{"formula": "VGeO4", "sg": "I4_1md, #109", "xc": "PBEsol", "extinction coefficient at 589 nm": 0.332, "refractive index at 193 nm": 2.204}
{"formula": "BaCaCuBiO5", "sg": "P4mm", "case": "neutral Ca-on-Ba antisite, 36-atom cell", "xc": "HSE06", "density of states within about 0.4 eV of the Fermi level [states/eV per atom]": 0.112, "net spin moment of the cell [μB]": 3.126, "largest spin moment on one atom [μB]": 0.736}
{"formula": "Zr4PdAg", "sg": "P4/mmm, #123", "case": "neutral missing Pd atom, 24-atom cell", "xc": "MS-B86bl", "density of states within about 0.4 eV of the Fermi level [states/eV per atom]": 0.701}
{"formula": "La5InSe4", "sg": "I4/m, #87", "xc": "HSE06", "calculated band gap [eV]": 0.00}
{"formula": "Hf2Nb2CN2", "sg": "Imm2, #44", "xc": "r2SCAN", "density of states within about 0.4 eV of the Fermi level [states/eV per atom]": 0.391}
{"formula": "InAl2As2Sb", "sg": "I-4m2, #119", "case": "(100) surface plane, 6.3 Å film", "xc": "HSE06", "calculated smallest direct gap [eV]": 1.052}
{"formula": "MgTiNi2Bi2", "sg": "I-42d", "xc": "r2SCAN", "mean electron mass [m_e]": 0.73}
{"formula": "VFe14Ir", "sg": "Cmmm, #65", "case": "neutral missing Fe atom (site 3 of 6), 32-atom cell, from the pure elements", "xc": "PBEsol", "remark": "doubtful", "defect formation energy [eV]": 1.85}
{"formula": "Rb2TeBr2Cl2I2", "sg": "C2/m, #12", "xc": "PBEsol", "longitudinal speed of sound in a polycrystal [km/s]": 2.040, "transverse speed of sound in a polycrystal [km/s]": 1.088, "elastic Debye temperature [K]": 109.9}
{"formula": "ordered Cd0.75Hg0.25S0.5Se0.5", "sg": "R3m, #160", "case": "(11-20) surface plane, 8.4 Å film", "xc": "r2SCAN", "calculated band gap [eV]": 1.61}
{"formula": "delafossite YCuO2", "sg": "R-3m, #166", "case": "Mo-on-Cu substitution, 1 in 13", "xc": "r2SCAN", "net spin moment of the cell [μB]": 5}
{"formula": "Pd5Sn", "sg": "Cmme", "case": "(110) surface, 4.5 Å film", "xc": "PBEsol", "density of states within about 0.2 eV of the Fermi level [states/eV per atom]": 1.064}
{"formula": "MgZnTe2", "sg": "Pna21", "case": "(010) surface, 8.9 Å film", "xc": "PBEsol", "surface energy [J/m2]": 0.29}
{"formula": "Pd2Cu2Sn", "sg": "C2/m, #12", "case": "Pt-on-Pd substitution, 1 in 12", "xc": "HSE06", "substitution energy [eV]": 0.09}
{"formula": "SrAg2Te2", "sg": "P-3m1, #164", "case": "(11-20) surface plane, 11.6 Å film", "xc": "HSE06", "calculated smallest direct gap [eV]": 1.903}
{"formula": "Zr5ZnSb3", "sg": "P63/mcm", "case": "neutral Zr-on-Zn antisite, 36-atom cell, from the pure elements", "xc": "rMS-RPBEl", "remark": "doubtful: it includes the strain energy of another functional's geometry", "defect formation energy [eV]": 2.76}
{"formula": "Co4NiPtAl6", "sg": "C2/m", "xc": "r2SCAN+rVV10", "net moment [μB/atom]": 0.23}
{"formula": "In5GaPSb5", "sg": "Cm", "case": "Mg substituting for In (site 1 of 5), 1 in 15", "xc": "HSE06", "calculated widest gap near the Fermi level [eV]": 0.248, "calculated gap between filled and empty levels [eV]": 0.000}
{"formula": "CaZn2Al2", "sg": "P4/nmm, #129", "case": "Sn-on-Zn substitution (5-fold site), 5% Sn", "xc": "r2SCAN", "density of states within about 0.4 eV of the Fermi level [states/eV per atom]": 0.312}
{"formula": "TiAuZn2", "sg": "Fm-3m, #225", "case": "(110) surface plane, 6.6 Å film", "xc": "PBEsol", "surface energy [J/m2]": 1.48}
{"formula": "TiAl6", "sg": "C2/m, #12", "case": "(100) surface plane, 9.5 Å film", "xc": "PBEsol", "work function [eV]": 3.98}
{"formula": "Fe2CrO5", "sg": "C2/c, #15", "case": "neutral missing Fe atom, 48-atom cell", "xc": "r2SCAN", "density of states within about 0.4 eV of the Fermi level [states/eV per atom]": 0.406, "spin polarisation near the Fermi level [%]": -1.50, "net spin moment of the cell [μB]": 1.545, "largest spin moment on one atom [μB]": 3.585}
{"formula": "Sc5RhIn4", "sg": "P4/mmm", "case": "(110) surface, 8.9 Å film", "xc": "PET-OMat-S (machine-learned potential)", "surface energy [J/m2]": 1.00}
{"formula": "ZrSHBr", "sg": "R3m", "xc": "r2SCAN+D3(BJ)-ATM", "volume [Å³/atom]": 18.1}
{"formula": "Ca2Pt4NiGe3", "sg": "P-4m2", "case": "neutral C interstitial, 30-atom cell", "xc": "HSE06", "density of states within about 0.4 eV of the Fermi level [states/eV per atom]": 0.409}
{"formula": "ScCoSn4", "sg": "Fmmm, #69", "case": "neutral Sc antisite on the Sn site (site 2 of 2), 24-atom cell, from the pure elements", "xc": "PBEsol", "defect formation energy [eV]": -0.61}
{"formula": "CaY3Si8", "sg": "P-4m2, #115", "xc": "PBEsol", "density of states within about 0.4 eV of the Fermi level [states/eV per atom]": 0.401}
{"formula": "SrAuZn2Sn", "sg": "I4mm, #107", "case": "(100) surface plane, 4.4 Å film", "xc": "PBEsol", "surface energy [J/m2]": 0.83}
{"formula": "V4C3", "sg": "R-3m", "case": "(10-11) surface, 10.0 Å film", "xc": "HSE06", "calculated band gap [eV]": 0.00}
{"formula": "Zn3PbSe4", "sg": "Pm-3m, #221", "xc": "MACE-MPA-0 (machine-learned potential)", "bulk modulus [GPa]": 63}
{"formula": "Zr8Sn", "sg": "I4/mmm, #139", "case": "(110) surface plane, 20.4 Å film", "xc": "PBEsol", "work function [eV]": 4.10}
{"formula": "CaLa3Te4", "sg": "P6_3/mmc, #194", "case": "neutral La antisite on the Ca site, 64-atom cell, from the pure elements", "xc": "HSE06", "remark": "doubtful: it includes the strain energy of another functional's geometry", "defect formation energy [eV]": -0.05}